{"formula": "tetragonal Ga3Mo2", "sg": "P4/m", "xc": "PBE", "V/N [Å³/atom]": 15.5}
{"formula": "Co8Si3Ge", "sg": "Pm", "case": "spins alternating (010) planes", "xc": "PBEsol", "V/N [Å³/atom]": 10.4}
{"formula": "AgCuAu2Sn2", "sg": "Immm", "case": "-2% biaxial strain in the (010) plane", "xc": "vdW-DF-cx", "remark": "doubtful: it relaxed to a cell whose proportions differ from the given one's by over 8%", "V/N [Å³/atom]": 18.8}
{"formula": "Co3Ni2Si10", "sg": "C2/m", "case": "-1% uniaxial strain along [001]", "xc": "GFN1-xTB (tight binding)", "V/N [Å³/atom]": 14.0}